{"compound": "MgSnO2", "space_group": "P4/nmm, tetragonal", "method": "rev-vdW-DF2", "cell volume per atom [Å3/atom]": 17.4}